* scandium aluminum telluride ScAlTe3 in Pmm2, SL with (m, n) = (2, 2): MS1 mean electron effective mass 2.53 electron masses
* Cd-Y compound Cd5Y in Cmmm: r2SCAN meta-GGA formation energy -0.21 eV per atom
* Sc6SiGeS4 in Pmmm, SL with (m, n) = (1, 1): HSE06 hybrid DFT computed band gap 0.00 eV
* Mo-Ir compound Mo3Ir in Pm-3n: rMS-RPBEl volume 15.3 Å³ per atom
* magnesium ruthenium cobalt carbide MgRu2CoC in P4/mmm: MACE-MPA-0 (machine-learned potential) formation energy -0.01 eV per atom
* Ga4Se4TeS in Pmm2, SL with (m, n) = (2, 2): HSE06 hybrid DFT computed band gap 2.66 eV
* Cs4Cd4P2BiSb in P4mm, SL with (m, n) = (2, 2): PET-OMat-S (machine-learned potential) formation energy -0.32 eV per atom
* magnesium mercury arsenide Mg2HgAs2 in P3m1: r2SCAN meta-GGA formation energy -0.43 eV per atom